Computed values

[ωB97M-V//r²SCAN+rVV10] amorphous WO3 with 4.1 OH per nm² (a model of tungsten's native oxide), carrying the product of O-H* + RuCpEt(CO)2 → O-Ru(C5H5)(CO)2* + C2H6, H2 adsorbed, 1.46 nm² cell (remark: not checked against measurements; one patch of a glass that a learned potential made; the precursor's own reaction is doubtful): molecular adsorption energy (negative if bound) = -0.11 eV
[RPBE//r²SCAN+rVV10] bare cubic TaN(100), distorted, ethanol adsorbed, 1.54 nm² cell (remark: not checked against measurements; a structure isn't fully relaxed; its electronic state is in doubt; the ideal slab's distortion is peculiar to this cell): molecular adsorption energy (negative if bound) = -0.30 eV
[optB88-vdW//r²SCAN+rVV10] bare TiN(100) surface, Mo(CO)6 adsorbed on a full inhibitor layer of methanethiol (bound by MeSH → CH3S* + ½ H2; 6.2 per nm²), less one molecule per cell,, 1.78 nm² cell (remark: not checked against measurements): molecular adsorption energy (negative if bound) = -0.49 eV
[r²SCAN+rVV10] bare W(110) surface, tris(tert-butoxy)(hydroxy)silane adsorbed on a full inhibitor layer of butanethiol (bound by BuSH → C4H9S* + ½ H2; 6.1 per nm²), 1.48 nm² cell (remark: not checked against measurements): molecular adsorption energy (negative if bound) = -0.63 eV